Computed values

Q: What does HSE06 on r2SCAN+rVV10 geometries give for calcium-doped HfO2 in the polar Pca2_1 phase, Ca on 3.12% of cation sites with compensating V_O on 1.56% of O sites ((001) film at +3% biaxial strain, one quasi-random Hf31CaO63 cell) (remark: not checked against measurements)?
A: The theoretical band gap (counting any defect levels) is 5.14 eV.

Q: What does optB86b-vdW give for a vdW heterobilayer (top layer SnS2, bottom layer GaS, parallel orientation, AbbA CaB stacking) (sites lettered from the bottom, anions in capitals, strained to a common lattice) (remark: not checked against measurements)?
A: The theoretical band gap is 0.90 eV.

Q: What does HSE06 on r2SCAN+rVV10 geometries give for wurtzite Al0.67Sc0.33N doped with 8.33% Y on the cation sites ((0001) film at +1% biaxial strain, one quasi-random Al28Sc16Y4N48 cell, uniform polarization reversal through the layered hexagonal structure)?
A: The theoretical band gap (at the transition state) is 2.19 eV.

Q: What does HSE06 on r2SCAN+rVV10 geometries give for calcium-doped Hf0.5Zr0.5O2 in the polar Pca2_1 phase, Ca on 3.12% of cation sites with compensating V_O on 1.56% of O sites ((001) film at 0% biaxial strain, one quasi-random Zr16Hf15CaO63 cell, uniform polarization reversal with oxygen crossing the cation planes, through Pbcm)?
A: The theoretical band gap (at the transition state) is 4.88 eV.

Q: What does HSE06 on r2SCAN+rVV10 geometries give for wurtzite AlN with Lu on 8.33% of the cation sites ((0001) film at -3% biaxial strain, one quasi-random Al44Lu4N48 cell, uniform polarization reversal through the layered hexagonal structure)?
A: The theoretical band gap (at the transition state) is 4.21 eV.

Q: What does HSE06 on r2SCAN+rVV10 geometries give for Bi:HfO2 in the antipolar Pbca phase, 12.5 cation% Bi, with compensating V_O on 3.12% of O sites (stress-free, one quasi-random Hf28Bi4O62 cell) (remark: not checked against measurements)?
A: The theoretical band gap (counting any defect levels) is 3.71 eV.

Task: estimate the HSE06 on r2SCAN+rVV10 geometries result for wurtzite AlN with Zn on 8.33% of the cation sites and Si on 8.33% of the cation sites ((0001) film at +2% biaxial strain, one quasi-random Al40Zn4Si4N48 cell, lowest unconstrained path found for polarization reversal in 48 formula units).
Answer: theoretical band gap (at the transition state) 4.19 eV

Q: What does HSE06 on r2SCAN+rVV10 geometries give for rutile-structured TiO2 with 2 aluminum substituted for titanium and 1 missing oxygen atom per 16 formula units (lowest arrangement found, (110) film clamped to the lattice of RuO2, space group Cm) (remark: not checked against measurements; the rutile cell can't hold a distortion that may lower it; for one orientation of the dopants)?
A: The theoretical band gap is 3.66 eV.

Q: What does HSE06 on r2SCAN+rVV10 geometries give for magnesium- and hafnium-codoped wurtzite AlN, with 16.7% and 16.7% of cation sites occupied, respectively ((0001) film at +2% biaxial strain, one quasi-random Al32Mg8Hf8N48 cell) (remark: this method missed its lab check)?
A: The theoretical band gap (counting any defect levels) is 3.29 eV.

Task: estimate the HSE06 on r2SCAN+rVV10 geometries result for magnesium-doped HfO2 in the polar Pca2_1 phase, Mg on 3.12% of cation sites with compensating V_O on 1.56% of O sites ((111) film at +1% biaxial strain, one quasi-random Hf31MgO63 cell, uniform polarization reversal with the polar and spacer layers swapping roles) (remark: another path to the same state is lower).
Answer: theoretical band gap (at the transition state) 5.65 eV

Task: estimate the DD-PBE0 on r2SCAN+rVV10 geometries result for rutile TiO2 ((110) film at -2% biaxial strain, space group Imma) (remark: not checked against measurements).
Answer: theoretical band gap 3.14 eV

Q: What does PBEsol give for Mg-doped layered hexagonal ZnO (66.7% of cation sites, layers held flat) (clamped to the wurtzite phase's (0001) plane at 0% biaxial strain, one quasi-random Mg32Zn16O48 cell) (remark: the same calculation in HSE06 missed its lab check)?
A: The theoretical band gap (counting any defect levels) is 2.46 eV.